First-principles data

formula, theory, remark, ΔE_ads from the free atom (negative = exothermic) [eV]
lone Mo adatom on 1.5% biaxially compressed Cu(100), r2SCAN+rVV10, this method missed its lab check on metal adatoms, -2.679
lone copper adatom on a pseudomorphic Mo monolayer film on W(110), r2SCAN+rVV10, this method missed its lab check on metal adatoms; the added element's arrangement is assumed, -3.717
S/Mo(110) (single adatom), r2SCAN+rVV10, not checked against measurements, -6.488
single W adatom on Ru(0001) with Ta in a quarter of its top layer, DFT (PBEsol), the same calculation in r2SCAN+rVV10 missed its lab check on metal adatoms; the added element's arrangement is assumed, -8.138
a single Ru adatom on Ta(110) with Ti in a quarter of its top layer, DFT (PBEsol), the same calculation in r2SCAN+rVV10 missed its lab check on metal adatoms; the added element's arrangement is assumed, -7.830